Computed values

At the r²SCAN+rVV10//rev-vdW-DF2 level, CH3CH2CH2CH2* dissociation to CH3CH2CH2CH* + H* at the (100) surface of iridium (remark: the same calculation in rev-vdW-DF2 missed its lab check) shows an activation barrier relative to the adsorbed reactant of 0.14 eV.
According to DD-PBE0 on HSE06 geometries, Os on Hf's site in monoclinic HfO2 (P21/c) (charge +2, spin 1, about C1 symmetry, nucleus: Hf with 7 O at 2.02 to 2.23 Å, 3.44 Å from the atom with the most spin) has a N↑ − N↓ in the atom's Voronoi cell of 0.004 electrons.
At the DFT (r2SCAN) level, a Si dangling bond bonded to two O atoms and one Si atom near the interface between SiO2 and Si(111) (1.4 Å into the amorphous SiO2 from interface 1, total charge +1, reaction: Si-H + H in a bond of the channel → bare Si + H2) (remark: one path at one site in one model; the reactants have a lower arrangement; the same calculation in HSE06 missed its lab check) shows an initial-state energy relative to the isolated neutral dangling bond, gas-phase H2 and a hole at the Si valence-band maximum of -0.63 eV.
At the hybrid DFT (HSE06) level, a carbon–lithium defect pair (C_O–Li_i) in beta-Ga2O3 (C2/m) (charge 0, spin 1/2, on the O site with 4 Ga at a mean 2.01 Å, about C1 symmetry, nucleus: Ga with 5 O at 1.95 to 2.17 Å and 1 C at 2.05 Å, 2.05 Å from the atom with the most spin) (remark: this charge is never the stable one; the isotropic part lacks core polarization) shows a Fermi contact term for ⁶⁹Ga of 74.3 MHz and a dipolar hyperfine coupling T(⁶⁹Ga) (A∥ = A_iso + 2T) of 11.0 MHz.
At the DD-r²SCAN level, a hafnium–silicon defect pair (Hf_Si–Si_N) in beta-Si3N4 (P6_3/m) (most stable geometry for each charge state) (remark: the supercell may bias an open shell's anisotropy; not checked against measurements) shows a slope of the defect formation energy versus biaxial strain in the (001) plane (tensile positive) for charge state 0 of -396 meV/%, a lowest slope of formation energy vs. tensile strain among defect orientations, uniaxial stress along [100], charge 0 of -190 meV/% and a dE_f/dε for uniaxial stress ∥ [100] (ε > 0 in tension, q = 0, max. over orientations) of 9 meV/%.
At the DFT (r2SCAN) level, an O atom (bonded to 2 In, 1 Ga and 1 Zn at 1.89 to 2.43 Å) in amorphous In-Ga-Zn oxide (In:Ga:Zn = 2:1:1) (defect-free, quenched sample 8) (remark: such values missed their lab check; a learned potential made the glass) shows an oxygen-17 quadrupolar coupling C_Q of -2.91 MHz and an asymmetry ηQ of the quadrupole coupling tensor of 0.22.
At the DD-r²SCAN level, a germanium–titanium defect pair (Ge_Al–Ti_Al) in wurtzite AlN (P6_3mc) (most stable geometry for each charge state) (remark: not checked against measurements) shows a relaxation volume for q = -1, EF at the VBM of 11.4 Å³, a relaxation volume for q = -1, EF at the CBM of 4.4 Å³, a strain derivative of the defect formation energy, dE_f/dε, for biaxial tension in the (001) plane, q = -1, EF at the VBM of -288 meV/%, a lowest slope of formation energy vs. tensile strain among defect orientations, uniaxial stress along [100], charge -1, Fermi level at the valence band maximum of -107 meV/% and an upper limit over orientations of the formation energy vs. tensile strain slope, uniaxial stress along [100], charge -1, Fermi energy at the valence band edge of -100 meV/%.
According to r²SCAN on HSE06 geometries, N on O's site next to N on O's site in MgO (Fm-3m) (charge +2, spin 1, about D2h symmetry, nucleus: Mg with 5 O at 2.03 to 2.11 Å and 1 N at 2.34 Å, 2.34 Å from the atom with the most spin, mean of 4 alike) has a ²⁵Mg nuclear quadrupole coupling constant of 4.25 MHz and a N↑ − N↓ in the atom's Voronoi cell of 0.025 electrons.